tetragonal YScAs₂O₈ (I4̄m2, tetragonal), neutral point defect Hᵢ, supercell of 36 atoms / HLE17 / net spin moment of the cell 1 μB / largest spin moment on one atom 0.245 μB
Ca2Nb2O7 (Fd-3m), Ba substituting for Nb, 1 in 8 / GGA-PBEsol / net spin moment of the cell 3 μB / largest spin moment on one atom 0.437 μB
monoclinic CrPO₅ (Cc, monoclinic), neutral point defect V(P), supercell of 28 atoms / WC / net spin moment of the cell 1 μB / largest spin moment on one atom 0.388 μB
orthorhombic Zn₂NBr (Pna2₁, orthorhombic), point defect C(N), substitution level 1/8 / r2SCAN meta-GGA / net spin moment of the cell 1 μB / largest spin moment on one atom 0.461 μB
tetragonal Fe₂Ge₃ (P4̄c2, tetragonal), point defect Bi(Ge) (5-fold site), substitution level 1/24 / r2SCAN meta-GGA (remark: doubtful) / net spin moment of the cell 0.150 μB / largest spin moment on one atom 2.021 μB
H4MnAs3NS6 (R3), O substituting for N, 1 in 4 / HSE06 hybrid DFT / net spin moment of the cell 19 μB / largest spin moment on one atom 4.507 μB
orthorhombic Mg₃V₂O₈ (magnesium orthovanadate) (Cmce, orthorhombic), point defect P(O) (site 1 of 3), substitution level 1/16 / HSE12 / net spin moment of the cell 1 μB
trigonal NaLiSiH₆ (P312, trigonal), neutral point defect Na(Si), supercell of 72 atoms / GGA-PBEsol (remark: doubtful) / net spin moment of the cell 0.333 μB / largest spin moment on one atom 0.024 μB
wolframite-type indium orthovanadate, point defect Cu(In), substitution level 1/4 / rMS-RPBEl / net spin moment of the cell 2 μB / largest spin moment on one atom 0.884 μB
antiferrodistortive strontium titanium trioxide, point defect Gd(Sr), substitution level 1/8 / BEEF-vdW (remark: doubtful) / net spin moment of the cell 6.565 μB / largest spin moment on one atom 6.706 μB
orthorhombic copper metagermanate, point defect Na(Ge), substitution level 1/6 / LAK (remark: not the ground state) / net spin moment of the cell 5 μB / largest spin moment on one atom 0.795 μB
Hf3N2O3 (Cmc21), neutral N vacancy (3-fold site), 32-atom cell / vdW-DF-cx / net spin moment of the cell 0.997 μB / largest spin moment on one atom 0.232 μB
orthorhombic MnHg₇S₈ (Fmm2, orthorhombic), near configuration / GGA-PBEsol / net spin moment of the cell 9.926 μB / largest spin moment on one atom 4.066 μB / interaction energy of the pair (negative for attraction) 0.047 eV
scheelite-type yttrium vanadate (I4₁/a, tetragonal), point defect Ag(Y), substitution level 1/4 / LDA+U / net spin moment of the cell 2.001 μB / largest spin moment on one atom 0.595 μB
rhombohedral HgCrF₆ (R3̄, rhombohedral), neutral point defect Arᵢ, supercell of 32 atoms / GAM / net spin moment of the cell 8 μB / largest spin moment on one atom 2.129 μB
trigonal MgLaCuP₂ (P3m1, trigonal), point defect Sb(Mg), substitution level 1/6 / TASK (remark: doubtful) / net spin moment of the cell 0.104 μB / largest spin moment on one atom 0.006 μB
Sr3Sn2O7 (Cmcm), Mn substituting for Sn, 1 in 8 / r2SCAN meta-GGA / net spin moment of the cell 3 μB / largest spin moment on one atom 2.657 μB
rhombohedral MnNiF₆ (R3̄, rhombohedral), neutral point defect V(Ni), supercell of 32 atoms / r2SCAN meta-GGA / net spin moment of the cell 17.96 μB / largest spin moment on one atom 2.639 μB
tetragonal Ag₂MnGeS₄ (I4̄, tetragonal), neutral point defect V(Mn), supercell of 32 atoms / GGA-PBEsol (remark: doubtful: the moment doesn't fit the electron count, so bands are partly filled on this k-mesh) / net spin moment of the cell 3.776 μB / largest spin moment on one atom 3.860 μB
orthorhombic YSO (Cmce, orthorhombic), neutral point defect Cuᵢ, supercell of 36 atoms / r2SCAN meta-GGA (remark: doubtful) / net spin moment of the cell 0.333 μB / largest spin moment on one atom 0.093 μB
rhombohedral CaFe₂BiO₆ (R3, rhombohedral), point defect Mn(Fe) (site 2 of 2), 12.5% Mn-doped / HSEsol / net spin moment of the cell 35 μB / largest spin moment on one atom 3.938 μB
tetragonal ZnIn₆SiN₈ (P4̄2m, tetragonal), point defect Al(Si), substitution level 1/4 / GGA-PBEsol (remark: doubtful: the moment doesn't fit the electron count, so bands are partly filled on this k-mesh) / net spin moment of the cell 1.13 μB / largest spin moment on one atom 0.060 μB
monoclinic Al₂B₅N₇ (Cm, monoclinic), neutral point defect V(N) (site 1 of 4), supercell of 70 atoms / AK13 / net spin moment of the cell 1 μB / largest spin moment on one atom 0.234 μB
trigonal Mg₃Cd₃S₂Se₄ (P3m1, trigonal), point defect Cl(S) (next to 4 Mg), substitution level 1/8 / LAK (remark: doubtful: the moment doesn't fit the electron count, so bands are partly filled on this k-mesh) / net spin moment of the cell 0.556 μB / largest spin moment on one atom 0.019 μB